According to GGA-PBEsol, B2 CoAl has a crystal density of 6.34 g/cm³ and a DOS at the Fermi level of 0.35 per eV per atom. Measurements on it find a density of 6.14 g/cm³ (B2, from lattice parameters).

At the r2SCAN meta-GGA level, NaPaO3 [Pnma] shows a crystal density of 6.92 g/cm³, an energy relative to competing phases of 9 meV atom⁻¹ and an atomisation energy per atom of 6.50 eV per atom.

At the r2SCAN meta-GGA level, AlB2-type HfB2 [P6/mmm] shows a solar absorptance α_s (flat surface) of 45 %, a plasmonic quality factor −ε_1/ε_2 at 633 nm of 0.00, a reflectance (633 nm) of 53 %, a reflectivity difference ΔR between polarisations at λ = 633 nm of 0 points and a median-to-maximum ratio of the plasma frequencies along the three principal axes of 1.

According to r2SCAN+rVV10, Ca5 O2 Sb2 [No. 123] has a crystal density of 3.80 g/cm³, an energy relative to competing phases of 68 meV atom⁻¹ and an atomisation energy per atom of 4.61 eV per atom.

According to r2SCAN+rVV10, Ag3 Br3 Cl1 I1 [No. 12] has a volume per atom of 26.5 Å^3/atom.

At the HSE06 hybrid DFT level, RbSn2F5 [Imm2] shows a calculated E_g (direct) of 4.51 eV.

At the r2SCAN+rVV10 level, Al2 As4 Ca3 [No. 58] shows a ΔE_f of -1.15 eV per atom.

According to a learned potential, harmonic, on a structure that the potential relaxed and DFT didn't, F6 Li1 Na1 Zr1 [No. 162] (element: Li) has a lowest Γ-point optical phonon frequency from a machine-learned potential (negative if imaginary) of 94 cm-1, an ω_max(Γ) (MLIP, no LO-TO splitting) of 630 cm-1, a lowest cell-doubling zone-boundary phonon frequency (MLIP, imaginary modes shown as negative) of 58 cm-1, a largest imaginary phonon frequency from a machine-learning potential (given as negative, 0 if none) of 0 cm-1, a phonon ω_max (MLIP) of 640 cm-1 and an average phonon frequency from a machine-learning interatomic potential of 279 cm-1.